Simulation summary

Within PBEsol, ScInGaN3 in P3m1, trigonal is found to have a θD from elastic constants of 584.8 K.